crystal & space group & system & functional & remark & electron affinity χ [eV] \\
\hline
Bi3Ga2In & No. 119 & (100) surface plane, 9.3 Å thin film & PBE & - & 4.03 \\
Al2Ga4Sb3As3 & No. 8 & (010) surface plane, 18.8 Å thin film & PBEsol & - & 4.42 \\
MoSSe & No. 8 & two-dimensional structure, 2 layers thick & LDA & doubtful & 4.44 \\
B2AsSb & No. 156 & (11-20) surface plane, 5.3 Å thin film & HSEsol & doubtful: the step to a band edge, which was taken from another method's bands, may not hold here & 5.25 \\